Relaxed structures from a DFT study of a neutral Sn atom on Al's site in clean AlN(11-20)

They can include metastable forms, forms that only their symmetry keeps from distorting, and reference structures, such as a clean host or a free molecule. Many lattices were held, and may come from another functional. Learned potentials proposed many of the starting structures, and made any amorphous part.

A slab (63 Al, 16 H, 64 N and 1 Sn atoms, net moment 1 μB), relaxed in r2SCAN+rVV10 with the first 32 atoms held:
144
Lattice="10.7519 0 0 0 9.9456 0 0 0 25" pbc="T T F"
H 1.041 1.994 6
H 6.417 1.994 6
H 4.335 4.48 6
H 9.71 4.48 6
H 1.041 6.966 6
H 6.417 6.966 6
H 4.335 9.453 6
H 9.71 9.453 6
H 4.064 2.213 6.469
H 9.44 2.213 6.469
H 1.312 4.699 6.469
H 6.688 4.699 6.469
H 4.064 7.186 6.469
H 9.44 7.186 6.469
H 1.312 9.672 6.469
H 6.688 9.672 6.469
Al 3.584 0 7.3
Al 8.96 0 7.3
N 3.584 1.898 7.3
N 8.96 1.898 7.3
Al 1.792 2.486 7.3
Al 7.168 2.486 7.3
N 1.792 4.385 7.3
N 7.168 4.385 7.3
Al 3.584 4.973 7.3
Al 8.96 4.973 7.3
N 3.584 6.871 7.3
N 8.96 6.871 7.3
Al 1.792 7.459 7.3
Al 7.168 7.459 7.3
N 1.792 9.357 7.3
N 7.168 9.357 7.3
Al 0.871 0.026 8.84
Al 6.248 0.026 8.841
Al 4.505 2.513 8.84
Al 9.88 2.512 8.84
Al 0.872 4.999 8.841
Al 6.248 4.999 8.843
Al 4.505 7.485 8.841
Al 9.88 7.485 8.841
N 0.91 1.914 8.863
N 6.286 1.914 8.864
N 4.466 4.401 8.865
N 9.841 4.4 8.864
N 0.91 6.887 8.863
N 6.287 6.887 8.865
N 4.466 9.373 8.863
N 9.842 9.373 8.863
Al 3.577 0.021 10.403
Al 8.952 0.02 10.403
N 3.59 1.917 10.385
N 8.966 1.917 10.386
Al 1.8 2.507 10.403
Al 7.176 2.508 10.404
N 1.787 4.403 10.387
N 7.161 4.404 10.391
Al 3.578 4.993 10.407
Al 8.952 4.994 10.405
N 3.59 6.89 10.388
N 8.966 6.89 10.387
Al 1.799 7.48 10.403
Al 7.175 7.479 10.406
N 1.786 9.376 10.385
N 7.162 9.376 10.386
Al 0.892 0.019 11.94
Al 6.269 0.019 11.942
N 0.898 1.916 11.949
Al 4.485 2.506 11.94
Al 9.859 2.506 11.942
Al 0.894 4.991 11.943
Al 4.484 7.477 11.944
Al 9.859 7.478 11.944
N 4.477 9.375 11.949
N 6.276 1.917 11.95
N 4.478 4.403 11.954
N 9.853 4.403 11.951
Al 6.27 4.992 11.952
N 0.899 6.889 11.95
N 6.275 6.889 11.954
N 9.852 9.375 11.95
Al 3.582 0.017 13.498
Al 8.955 0.015 13.501
N 3.586 1.915 13.489
N 8.959 1.913 13.492
Al 1.795 2.503 13.499
Al 7.169 2.508 13.503
N 1.797 4.399 13.491
N 7.163 4.405 13.509
Al 3.588 4.988 13.511
Al 8.956 4.988 13.504
N 3.586 6.885 13.496
N 8.96 6.885 13.495
Al 1.795 7.475 13.501
Al 7.169 7.471 13.508
N 1.791 9.372 13.49
N 7.166 9.368 13.491
Al 0.887 0.012 15.029
Al 6.265 0.012 15.03
N 0.904 1.912 15.048
N 6.278 1.909 15.046
Al 4.487 2.504 15.03
Al 9.862 2.497 15.032
N 9.86 4.397 15.045
Al 0.901 4.986 15.033
Al 4.487 7.47 15.038
Al 9.861 7.47 15.036
N 4.469 9.369 15.048
N 4.475 4.402 15.068
Al 6.267 4.99 15.077
N 0.905 6.885 15.051
N 6.281 6.888 15.065
N 9.845 9.369 15.051
Al 3.559 0.006 16.626
N 3.573 1.893 16.579
N 8.966 1.887 16.604
Al 1.802 2.492 16.638
Al 7.185 2.475 16.632
N 1.803 4.387 16.6
N 7.201 4.363 16.593
Al 8.968 4.965 16.632
N 3.588 6.87 16.611
N 8.959 6.864 16.611
Al 1.803 7.455 16.643
Al 7.18 7.464 16.647
N 1.786 9.35 16.595
N 7.167 9.361 16.598
Al 8.949 9.941 16.645
Al 3.594 4.976 16.666
Al 0.739 0.099 17.957
Al 6.11 0.093 17.962
Al 4.599 2.545 17.965
Al 10.021 2.583 17.96
Al 0.753 5.071 17.965
Al 4.607 7.599 17.963
Al 10.02 7.558 17.965
N 0.904 1.866 18.13
N 6.258 1.869 18.119
N 9.869 4.352 18.13
N 0.903 6.84 18.137
N 9.857 9.324 18.135
N 4.452 9.365 18.132
N 4.385 4.309 18.2
N 6.266 6.965 18.175
Sn 6.338 4.941 18.5

A slab (63 Al, 16 H, 64 N and 1 Sn atoms, net moment 1 μB), relaxed in r2SCAN+rVV10 with the first 32 atoms held:
144
Lattice="10.7519 0 0 0 9.9456 0 0 0 25" pbc="T T F"
H 1.041 1.994 6
H 6.417 1.994 6
H 4.335 4.48 6
H 9.71 4.48 6
H 1.041 6.966 6
H 6.417 6.966 6
H 4.335 9.453 6
H 9.71 9.453 6
H 4.064 2.213 6.469
H 9.44 2.213 6.469
H 1.312 4.699 6.469
H 6.688 4.699 6.469
H 4.064 7.186 6.469
H 9.44 7.186 6.469
H 1.312 9.672 6.469
H 6.688 9.672 6.469
Al 3.584 0 7.3
Al 8.96 0 7.3
N 3.584 1.898 7.3
N 8.96 1.898 7.3
Al 1.792 2.486 7.3
Al 7.168 2.486 7.3
N 1.792 4.385 7.3
N 7.168 4.385 7.3
Al 3.584 4.973 7.3
Al 8.96 4.973 7.3
N 3.584 6.871 7.3
N 8.96 6.871 7.3
Al 1.792 7.459 7.3
Al 7.168 7.459 7.3
N 1.792 9.357 7.3
N 7.168 9.357 7.3
Al 0.871 0.026 8.84
Al 6.248 0.026 8.841
Al 4.504 2.513 8.84
Al 9.88 2.513 8.842
Al 0.871 4.999 8.841
Al 6.248 4.999 8.842
Al 4.505 7.486 8.839
Al 9.88 7.485 8.841
N 0.91 1.914 8.864
N 6.287 1.914 8.864
N 4.466 4.4 8.862
N 9.841 4.401 8.865
N 0.91 6.887 8.862
N 6.287 6.887 8.864
N 4.466 9.374 8.863
N 9.841 9.374 8.865
Al 3.577 0.021 10.403
Al 8.952 0.021 10.406
N 3.59 1.917 10.386
N 8.966 1.918 10.392
Al 1.799 2.508 10.404
Al 7.176 2.509 10.403
N 1.786 4.404 10.386
N 7.163 4.404 10.389
Al 3.577 4.994 10.402
Al 8.954 4.994 10.407
N 3.59 6.891 10.384
N 8.967 6.891 10.388
Al 1.799 7.48 10.402
Al 7.176 7.481 10.403
N 1.786 9.377 10.385
N 7.162 9.377 10.387
Al 0.892 0.019 11.941
Al 6.269 0.02 11.944
Al 4.484 2.507 11.942
Al 9.859 2.507 11.949
N 4.48 4.402 11.946
Al 0.893 4.993 11.943
Al 6.271 4.993 11.947
N 0.898 6.889 11.947
N 6.277 6.89 11.95
Al 4.485 7.479 11.939
Al 9.86 7.48 11.945
N 4.479 9.377 11.949
N 0.898 1.917 11.951
N 6.278 1.918 11.953
N 9.852 4.403 11.956
N 9.851 9.379 11.955
Al 3.58 0.014 13.501
Al 8.958 0.018 13.511
N 3.584 1.911 13.49
N 8.965 1.92 13.514
Al 1.798 2.504 13.498
Al 7.175 2.513 13.496
N 1.797 4.399 13.489
N 7.167 4.405 13.506
Al 3.588 4.989 13.499
Al 8.96 4.991 13.513
N 3.586 6.885 13.484
N 8.963 6.887 13.497
Al 1.794 7.474 13.498
Al 7.175 7.48 13.499
N 1.79 9.371 13.488
N 7.169 9.374 13.493
Al 0.891 0.011 15.032
N 6.251 1.88 15.019
Al 4.464 2.503 15.038
Al 9.893 2.509 15.042
N 4.491 4.393 15.037
Al 0.909 4.984 15.039
Al 6.264 5.029 15.049
N 0.903 6.881 15.044
N 6.282 6.916 15.048
Al 4.48 7.472 15.031
Al 9.866 7.474 15.039
Al 6.261 9.919 15.044
N 0.921 1.912 15.055
N 9.856 4.403 15.064
N 4.463 9.368 15.053
N 9.847 9.371 15.055
N 3.602 1.89 16.614
Al 1.83 2.483 16.647
N 1.831 4.374 16.591
N 7.181 4.545 16.629
Al 3.625 4.958 16.644
N 3.574 6.842 16.566
N 8.975 6.903 16.622
Al 1.811 7.455 16.628
N 1.784 9.349 16.583
N 7.166 9.373 16.629
Al 3.558 9.937 16.646
N 9.085 1.847 16.66
Al 8.992 5.02 16.667
Al 7.165 7.447 16.669
Al 8.976 9.886 16.677
Sn 7.154 2.509 16.818
Al 0.776 0.083 17.982
Al 10.115 2.596 18.029
Al 0.806 5.078 17.961
Al 4.577 7.507 17.962
Al 10.044 7.549 17.998
Al 6.048 9.869 18.044
Al 4.549 2.576 18.072
N 4.531 4.355 18.122
N 9.927 4.357 18.116
N 0.936 6.845 18.134
N 0.979 1.85 18.166
N 6.246 6.924 18.16
N 4.369 9.267 18.15
N 9.892 9.315 18.168
Al 6.236 5.093 18.317
N 6.117 1.696 18.353

A slab (63 Al, 16 H, 64 N and 1 Sn atoms, net moment 1 μB), relaxed in r2SCAN+rVV10 with the first 32 atoms held:
144
Lattice="10.7519 0 0 0 9.9456 0 0 0 25" pbc="T T F"
H 1.041 1.994 6
H 6.417 1.994 6
H 4.335 4.48 6
H 9.71 4.48 6
H 1.041 6.966 6
H 6.417 6.966 6
H 4.335 9.453 6
H 9.71 9.453 6
H 4.064 2.213 6.469
H 9.44 2.213 6.469
H 1.312 4.699 6.469
H 6.688 4.699 6.469
H 4.064 7.186 6.469
H 9.44 7.186 6.469
H 1.312 9.672 6.469
H 6.688 9.672 6.469
Al 3.584 0 7.3
Al 8.96 0 7.3
N 3.584 1.898 7.3
N 8.96 1.898 7.3
Al 1.792 2.486 7.3
Al 7.168 2.486 7.3
N 1.792 4.385 7.3
N 7.168 4.385 7.3
Al 3.584 4.973 7.3
Al 8.96 4.973 7.3
N 3.584 6.871 7.3
N 8.96 6.871 7.3
Al 1.792 7.459 7.3
Al 7.168 7.459 7.3
N 1.792 9.357 7.3
N 7.168 9.357 7.3
Al 0.871 0.026 8.84
Al 6.248 0.026 8.842
Al 4.504 2.512 8.841
Al 9.88 2.512 8.842
Al 0.871 4.999 8.84
Al 6.248 4.999 8.842
Al 4.504 7.486 8.84
Al 9.88 7.486 8.841
N 0.91 1.914 8.862
N 6.287 1.914 8.865
N 4.466 4.4 8.863
N 9.841 4.4 8.864
N 0.909 6.887 8.862
N 6.286 6.887 8.864
N 4.466 9.374 8.864
N 9.84 9.374 8.865
Al 3.576 0.021 10.404
Al 8.951 0.022 10.406
N 3.59 1.918 10.387
N 8.965 1.918 10.389
Al 1.798 2.508 10.402
Al 7.176 2.508 10.405
N 1.786 4.404 10.384
N 7.161 4.404 10.39
Al 3.576 4.994 10.402
Al 8.952 4.995 10.404
N 3.59 6.891 10.385
N 8.965 6.891 10.387
Al 1.798 7.481 10.403
Al 7.175 7.481 10.405
N 1.785 9.377 10.386
N 7.16 9.378 10.391
Al 0.89 0.019 11.942
Al 6.267 0.021 11.948
N 0.897 1.917 11.947
Al 4.484 2.507 11.942
Al 9.857 2.506 11.947
N 4.478 4.403 11.948
Al 0.891 4.993 11.94
Al 6.268 4.993 11.945
N 0.896 6.89 11.947
Al 4.483 7.48 11.941
Al 9.857 7.48 11.944
N 6.276 1.919 11.956
N 9.85 4.403 11.951
N 6.275 6.89 11.954
N 4.477 9.377 11.952
N 9.849 9.379 11.954
Al 3.576 0.017 13.503
Al 8.957 0.022 13.511
N 3.584 1.914 13.489
N 8.961 1.921 13.506
Al 1.795 2.503 13.497
Al 7.173 2.507 13.504
N 1.792 4.4 13.486
N 7.163 4.404 13.507
Al 3.581 4.99 13.497
Al 8.958 4.991 13.504
N 3.585 6.886 13.488
N 8.958 6.885 13.492
Al 1.791 7.475 13.5
Al 7.173 7.481 13.503
N 1.788 9.371 13.489
N 7.164 9.376 13.503
Al 0.884 0.012 15.034
N 0.917 1.909 15.038
N 6.245 1.889 15.035
Al 4.454 2.503 15.043
Al 9.895 2.508 15.045
N 4.482 4.399 15.044
Al 0.894 4.985 15.034
Al 6.258 5.02 15.032
N 0.901 6.883 15.045
Al 4.475 7.477 15.033
Al 9.862 7.473 15.035
N 9.843 9.361 15.048
Al 6.253 9.931 15.049
N 9.843 4.405 15.052
N 6.281 6.914 15.063
N 4.457 9.372 15.059
Al 3.538 0.003 16.647
N 9.119 1.836 16.621
N 3.562 1.899 16.604
N 1.806 4.371 16.58
N 7.171 4.514 16.643
Al 3.571 4.96 16.626
N 3.573 6.848 16.576
N 8.963 6.899 16.613
Al 1.799 7.461 16.637
N 1.771 9.356 16.595
Al 1.764 2.482 16.657
Al 9.003 5.013 16.662
Al 7.178 7.479 16.668
N 7.154 9.394 16.652
Al 8.991 9.894 16.676
Sn 7.206 2.452 16.843
Al 0.749 0.117 17.993
Al 0.772 5.055 17.956
Al 6.09 5.144 18.025
Al 4.561 7.535 17.967
Al 10.056 7.526 17.99
Al 4.497 2.567 18.052
N 4.487 4.353 18.125
N 9.89 4.377 18.115
N 0.946 6.822 18.136
Al 6.041 9.926 18.061
N 0.927 1.883 18.173
N 6.236 6.91 18.162
N 4.377 9.288 18.152
N 9.892 9.285 18.154
Al 9.956 2.553 18.271
N 6.076 1.749 18.375

A slab (63 Al, 16 H, 64 N and 1 Sn atoms, net moment 1 μB), relaxed in r2SCAN+rVV10 with the first 32 atoms held:
144
Lattice="10.7519 0 0 0 9.9456 0 0 0 25" pbc="T T F"
H 1.041 1.994 6
H 6.417 1.994 6
H 4.335 4.48 6
H 9.71 4.48 6
H 1.041 6.966 6
H 6.417 6.966 6
H 4.335 9.453 6
H 9.71 9.453 6
H 4.064 2.213 6.469
H 9.44 2.213 6.469
H 1.312 4.699 6.469
H 6.688 4.699 6.469
H 4.064 7.186 6.469
H 9.44 7.186 6.469
H 1.312 9.672 6.469
H 6.688 9.672 6.469
Al 3.584 0 7.3
Al 8.96 0 7.3
N 3.584 1.898 7.3
N 8.96 1.898 7.3
Al 1.792 2.486 7.3
Al 7.168 2.486 7.3
N 1.792 4.385 7.3
N 7.168 4.385 7.3
Al 3.584 4.973 7.3
Al 8.96 4.973 7.3
N 3.584 6.871 7.3
N 8.96 6.871 7.3
Al 1.792 7.459 7.3
Al 7.168 7.459 7.3
N 1.792 9.357 7.3
N 7.168 9.357 7.3
Al 0.872 0.025 8.842
Al 6.247 0.025 8.841
Al 4.504 2.511 8.842
Al 9.881 2.511 8.843
Al 0.872 4.998 8.841
Al 6.246 5 8.833
Al 4.503 7.486 8.842
Al 9.881 7.485 8.842
N 0.911 1.913 8.864
N 6.286 1.912 8.863
N 4.466 4.4 8.863
N 9.843 4.399 8.862
N 0.911 6.886 8.864
N 6.286 6.887 8.864
N 4.465 9.373 8.864
N 9.841 9.373 8.865
Al 3.576 0.02 10.406
Al 8.953 0.018 10.409
N 3.591 1.917 10.389
N 8.966 1.915 10.392
Al 1.799 2.503 10.407
Al 7.175 2.504 10.403
N 1.789 4.4 10.386
N 7.163 4.401 10.373
Al 3.576 4.992 10.402
Al 8.955 4.991 10.402
N 3.591 6.887 10.389
N 8.966 6.887 10.389
Al 1.8 7.479 10.406
Al 7.177 7.48 10.402
N 1.786 9.374 10.388
N 7.161 9.374 10.388
Al 0.892 0.013 11.948
Al 6.264 0.019 11.942
N 6.271 1.91 11.948
N 9.861 4.396 11.943
Al 0.893 4.988 11.94
Al 6.267 4.994 11.913
Al 4.481 7.477 11.947
Al 9.861 7.474 11.948
N 0.9 1.909 11.952
Al 4.48 2.502 11.95
Al 9.864 2.498 11.951
N 4.477 4.404 11.957
N 0.9 6.884 11.95
N 6.278 6.89 11.957
N 4.475 9.371 11.952
N 9.852 9.37 11.955
N 7.223 4.352 13.407
Al 3.572 0.013 13.504
Al 8.972 0.011 13.519
N 3.577 1.903 13.491
N 8.979 1.902 13.509
Al 7.185 2.45 13.5
Al 1.784 2.493 13.515
N 1.769 4.391 13.494
Al 3.543 4.988 13.49
Al 9.001 4.983 13.503
N 3.586 6.884 13.499
N 8.958 6.88 13.501
Al 1.784 7.468 13.513
Al 7.186 7.514 13.488
N 1.785 9.364 13.498
N 7.168 9.4 13.498
Al 4.451 7.517 15.05
Al 0.888 0.004 15.052
Al 6.273 0.022 15.067
N 0.907 1.905 15.067
N 6.29 1.943 15.081
Al 4.454 2.432 15.065
Al 9.86 2.488 15.075
N 4.345 4.337 15.056
N 9.836 4.392 15.079
Al 0.889 4.969 15.064
N 0.898 6.869 15.056
N 6.283 7.013 15.061
Al 9.857 7.457 15.063
N 4.465 9.402 15.059
N 9.844 9.357 15.067
Sn 6.29 4.951 15.156
N 3.583 1.878 16.639
N 8.985 1.872 16.649
N 1.794 4.365 16.62
N 3.574 6.85 16.582
N 8.96 6.85 16.63
N 1.785 9.337 16.604
N 7.173 9.367 16.627
Al 1.807 2.469 16.678
Al 3.564 4.963 16.706
Al 8.995 4.954 16.739
Al 1.8 7.445 16.651
Al 7.189 7.485 16.719
Al 3.559 9.935 16.682
Al 8.96 9.928 16.682
Al 7.2 2.426 16.754
N 7.246 4.315 16.83
Al 6.078 0.033 18.011
Al 0.75 0.066 17.991
Al 4.645 2.598 18.007
Al 10.04 2.563 18.023
Al 0.792 5.059 18.012
Al 4.623 7.505 17.968
Al 10.02 7.529 18.006
N 4.512 4.367 18.137
N 0.917 6.833 18.147
N 6.258 6.835 18.127
N 4.438 9.271 18.148
N 0.917 1.83 18.162
N 6.236 1.79 18.173
N 9.93 4.331 18.185
N 9.865 9.297 18.158
Al 6.246 5.018 18.412

A slab (63 Al, 16 H, 64 N and 1 Sn atoms, net moment 1 μB), relaxed in r2SCAN+rVV10 with the first 32 atoms held:
144
Lattice="10.7519 0 0 0 9.9456 0 0 0 25" pbc="T T F"
H 1.041 1.994 6
H 6.417 1.994 6
H 4.335 4.48 6
H 9.71 4.48 6
H 1.041 6.966 6
H 6.417 6.966 6
H 4.335 9.453 6
H 9.71 9.453 6
H 4.064 2.213 6.469
H 9.44 2.213 6.469
H 1.312 4.699 6.469
H 6.688 4.699 6.469
H 4.064 7.186 6.469
H 9.44 7.186 6.469
H 1.312 9.672 6.469
H 6.688 9.672 6.469
Al 3.584 0 7.3
Al 8.96 0 7.3
N 3.584 1.898 7.3
N 8.96 1.898 7.3
Al 1.792 2.486 7.3
Al 7.168 2.486 7.3
N 1.792 4.385 7.3
N 7.168 4.385 7.3
Al 3.584 4.973 7.3
Al 8.96 4.973 7.3
N 3.584 6.871 7.3
N 8.96 6.871 7.3
Al 1.792 7.459 7.3
Al 7.168 7.459 7.3
N 1.792 9.357 7.3
N 7.168 9.357 7.3
Al 0.872 0.024 8.842
Al 6.246 0.024 8.84
Al 4.504 2.511 8.842
Al 9.881 2.51 8.842
Al 0.873 4.997 8.842
Al 6.245 5 8.832
Al 4.502 7.485 8.844
Al 9.881 7.484 8.842
N 0.911 1.913 8.864
N 6.285 1.912 8.862
N 4.466 4.4 8.864
N 9.843 4.399 8.862
N 0.912 6.886 8.865
N 6.285 6.886 8.864
N 4.464 9.372 8.864
N 9.841 9.372 8.864
Al 3.575 0.018 10.406
Al 8.953 0.017 10.407
N 3.591 1.916 10.387
N 8.965 1.915 10.389
Al 1.799 2.502 10.407
Al 7.175 2.503 10.4
N 1.788 4.4 10.387
N 7.163 4.4 10.371
Al 3.575 4.992 10.405
Al 8.955 4.991 10.401
N 3.592 6.886 10.393
N 8.966 6.887 10.388
Al 1.8 7.477 10.409
Al 7.176 7.479 10.402
N 1.786 9.373 10.387
N 7.161 9.373 10.386
Al 0.893 0.01 11.949
Al 6.262 0.017 11.938
N 6.27 1.909 11.944
Al 9.865 2.496 11.947
N 9.86 4.395 11.941
Al 0.892 4.987 11.942
Al 6.264 4.994 11.906
Al 9.862 7.474 11.947
N 4.475 9.369 11.95
N 0.9 1.907 11.95
Al 4.478 2.5 11.95
N 4.476 4.403 11.962
N 0.9 6.883 11.953
N 6.278 6.887 11.957
Al 4.479 7.475 11.957
N 9.852 9.368 11.951
N 7.226 4.347 13.404
Al 3.572 0.004 13.503
Al 8.974 0.008 13.515
N 3.575 1.897 13.487
N 8.978 1.901 13.502
Al 7.186 2.44 13.495
Al 1.783 2.488 13.514
N 1.762 4.388 13.499
Al 3.533 4.991 13.494
Al 9.006 4.986 13.5
N 3.587 6.883 13.511
N 8.955 6.88 13.499
Al 1.785 7.464 13.521
Al 7.184 7.518 13.487
N 1.784 9.36 13.498
N 7.168 9.403 13.494
Al 6.265 0.018 15.062
N 0.906 1.9 15.065
N 6.285 1.945 15.076
Al 4.444 2.426 15.062
Al 9.864 2.486 15.064
N 4.329 4.332 15.064
N 9.83 4.391 15.079
Al 0.887 4.971 15.073
Sn 6.265 4.957 15.105
N 0.894 6.866 15.06
N 6.278 7.01 15.058
Al 4.438 7.513 15.096
Al 9.855 7.457 15.062
N 4.466 9.397 15.051
N 9.847 9.356 15.061
Al 0.893 9.941 15.057
N 3.575 1.856 16.623
N 8.983 1.875 16.628
N 1.774 4.356 16.639
N 3.583 6.855 16.618
N 8.932 6.857 16.621
N 1.786 9.328 16.609
N 7.177 9.375 16.614
Al 7.201 2.417 16.733
Al 1.806 2.459 16.679
Al 3.534 4.982 16.724
Al 8.995 4.967 16.726
Al 1.808 7.432 16.672
Al 7.158 7.5 16.722
Al 3.572 9.906 16.684
Al 8.963 9.93 16.668
N 7.232 4.321 16.799
Al 6.098 0.042 18.005
Al 0.756 0.056 17.999
Al 4.646 2.514 17.993
Al 10.034 2.551 18.01
Al 0.762 5.053 18.035
Al 9.994 7.544 17.99
N 4.501 4.283 18.12
Al 6.099 5.089 18.117
N 0.865 6.823 18.134
N 6.241 6.853 18.149
N 4.469 9.313 18.143
N 0.911 1.826 18.161
N 6.284 1.808 18.19
N 9.886 4.318 18.194
N 9.856 9.312 18.153
Al 4.475 7.483 18.291

A slab (63 Al, 16 H, 64 N and 1 Sn atoms, net moment 1 μB), relaxed in r2SCAN+rVV10 with the first 32 atoms held:
144
Lattice="10.7519 0 0 0 9.9456 0 0 0 25" pbc="T T F"
H 1.041 1.994 6
H 6.417 1.994 6
H 4.335 4.48 6
H 9.71 4.48 6
H 1.041 6.966 6
H 6.417 6.966 6
H 4.335 9.453 6
H 9.71 9.453 6
H 4.064 2.213 6.469
H 9.44 2.213 6.469
H 1.312 4.699 6.469
H 6.688 4.699 6.469
H 4.064 7.186 6.469
H 9.44 7.186 6.469
H 1.312 9.672 6.469
H 6.688 9.672 6.469
Al 3.584 0 7.3
Al 8.96 0 7.3
N 3.584 1.898 7.3
N 8.96 1.898 7.3
Al 1.792 2.486 7.3
Al 7.168 2.486 7.3
N 1.792 4.385 7.3
N 7.168 4.385 7.3
Al 3.584 4.973 7.3
Al 8.96 4.973 7.3
N 3.584 6.871 7.3
N 8.96 6.871 7.3
Al 1.792 7.459 7.3
Al 7.168 7.459 7.3
N 1.792 9.357 7.3
N 7.168 9.357 7.3
Al 0.872 0.022 8.844
Al 6.247 0.022 8.84
Al 4.502 2.511 8.839
Al 9.882 2.511 8.84
Al 0.871 4.999 8.843
Al 6.246 5 8.84
Al 4.502 7.484 8.845
Al 9.881 7.484 8.843
N 0.908 1.912 8.861
N 6.285 1.911 8.852
N 4.466 4.399 8.865
N 9.839 4.398 8.866
N 0.911 6.886 8.864
N 6.286 6.886 8.864
N 4.465 9.372 8.866
N 9.84 9.373 8.864
Al 3.571 0.014 10.409
Al 8.958 0.016 10.412
N 3.583 1.912 10.377
N 8.968 1.919 10.397
Al 1.8 2.504 10.399
Al 7.18 2.51 10.369
N 1.785 4.4 10.388
N 7.158 4.404 10.396
Al 3.574 4.992 10.407
Al 8.957 4.992 10.412
N 3.59 6.885 10.39
N 8.968 6.885 10.389
Al 1.798 7.474 10.411
Al 7.181 7.479 10.402
N 1.784 9.369 10.388
N 7.166 9.37 10.383
N 0.926 1.906 11.948
N 6.218 1.867 11.861
Al 4.436 2.504 11.94
Al 9.909 2.505 11.935
Al 6.251 5.035 11.931
Al 9.869 7.471 11.948
N 9.861 9.362 11.947
Al 6.253 9.904 11.938
Al 0.903 0.006 11.957
N 4.48 4.398 11.956
N 9.853 4.4 11.959
Al 0.904 4.985 11.959
N 0.904 6.879 11.956
N 6.273 6.919 11.955
Al 4.466 7.473 11.959
N 4.46 9.364 11.959
Al 3.576 0.002 13.532
N 3.595 1.905 13.511
N 9.108 1.853 13.51
Al 1.792 2.486 13.532
N 1.793 4.383 13.501
N 7.164 4.526 13.511
Al 3.58 4.975 13.527
Al 9.001 5.027 13.527
N 3.584 6.87 13.505
N 8.969 6.909 13.504
Al 1.79 7.462 13.528
Al 7.17 7.48 13.532
N 1.787 9.36 13.508
N 7.164 9.402 13.52
Al 9 9.896 13.534
Sn 7.174 2.47 13.571
N 0.927 1.889 15.074
Al 4.416 2.487 15.113
Al 9.905 2.482 15.149
N 4.476 4.385 15.068
N 9.847 4.38 15.051
Al 0.897 4.966 15.068
Al 6.248 5.025 15.112
N 0.909 6.865 15.067
N 6.276 6.91 15.079
Al 4.464 7.458 15.069
Al 9.868 7.457 15.084
N 4.445 9.349 15.078
N 9.853 9.347 15.085
Al 0.896 9.937 15.082
Al 6.243 9.88 15.123
N 6.194 1.841 15.219
N 8.946 1.879 16.628
N 1.8 4.358 16.61
N 7.159 4.358 16.626
N 3.583 6.845 16.622
N 8.957 6.832 16.615
N 1.782 9.332 16.64
N 3.546 1.875 16.656
Al 1.757 2.466 16.715
Al 8.961 4.933 16.68
Al 3.564 4.955 16.684
Al 1.801 7.44 16.687
Al 7.194 7.439 16.707
N 7.164 9.327 16.666
Al 3.551 9.925 16.702
Al 8.949 9.941 16.705
Al 7.196 2.465 16.79
Al 0.715 0.097 18.018
Al 6.107 0.073 18.044
Al 4.595 2.563 18.026
Al 0.738 5.025 17.987
Al 6.124 5.034 18.028
Al 4.632 7.523 18.001
Al 10.027 7.491 17.999
N 9.862 4.346 18.136
N 9.863 9.253 18.142
N 6.219 1.841 18.207
N 0.854 1.861 18.168
N 4.474 4.338 18.16
N 0.92 6.795 18.16
N 6.267 6.805 18.165
N 4.472 9.289 18.167
Al 9.864 2.514 18.319
